Density: calculated and measured

SrMgF4 (Cmcm): calculated: PBE0 3.76 g/cm³; HSE06 hybrid DFT 3.766 g/cm³; r2SCAN meta-GGA 3.85 g/cm³ | measured: 3.9 g/cm³ (X-ray density, X-ray powder diffraction)
parawollastonite (CaSiO3) (P21/c): calculated: r2SCAN0 2.95 g/cm³; r2SCAN meta-GGA 2.91 g/cm³ | measured: 2.9 g/cm³ (wollastonite 2M, X-ray density); 2.92 g/cm³ (β' (para-wollastonite)); 2.915 g/cm³ (parawollastonite, 298 K); 2.905 g/cm³
arsenopyrite-type CoSb2: calculated: r2SCAN+rVV10 8.44 g/cm³; DFT (PBE) 8.204 g/cm³; r2SCAN meta-GGA 8.34 g/cm³; DFT (PBEsol) 8.564 g/cm³ | measured: 8.34 g/cm³ (300 K); 8.37 g/cm³ (arsenopyrite, 298 K)
RbZn2(HPO4)(PO4) (P-1): calculated: r2SCAN meta-GGA 3.25 g/cm³ | measured: 3.253 g/cm³ (single crystal, 293 K, X-ray density, single-crystal X-ray diffraction)
γ-MnS (P63mc): calculated: r2SCAN meta-GGA 3.38 g/cm³; r2SCAN+rVV10 3.43 g/cm³ | measured: 3.248 g/cm³ (wurtzite)
Cs2ZnSn3Se8 (P212121): calculated: r2SCAN+rVV10 4.83 g/cm³ | measured: 4.822 g/cm³ (orthorhombic, calculated from X-ray cell)
tetragonal Ta (P42/mnm): calculated: r2SCAN meta-GGA 16.3 g/cm³; DFT (PBE) 16.09 g/cm³; DFT (PBEsol) 16.63 g/cm³ | measured: 16.326 g/cm³ (β)
sigma-Ta2Al: calculated: DFT (PBEsol) 12.88 g/cm³; DFT (PBE) 12.55 g/cm³; r2SCAN meta-GGA 12.69 g/cm³ | measured: 12.774 g/cm³ (X-ray)
ponomarevite (K4Cu4OCl10): calculated: r2SCAN+U 2.74 g/cm³; r2SCAN meta-GGA 2.74 g/cm³ | measured: 2.78 g/cm³ (ponomarevite, measured specific gravity); 2.72 g/cm³ (ponomarevite, calculated from X-ray cell)
Zr7O9F10 (Pbam): calculated: r2SCAN+rVV10 4.51 g/cm³ | measured: 4.59 g/cm³ (single crystal, X-ray density)
haradaite (SrVSi2O7): calculated: r2SCAN+U 3.74 g/cm³ | measured: 3.8 g/cm³ (haradaite)
mattagamite (CoTe2): calculated: r2SCAN meta-GGA 7.77 g/cm³; DFT (PBE) 7.804 g/cm³; r2SCAN+D4 7.88 g/cm³; rev-vdW-DF2 8.022 g/cm³; r2SCAN+rVV10 7.9 g/cm³ | measured: 8 g/cm³ (marcasite, from X-ray cell)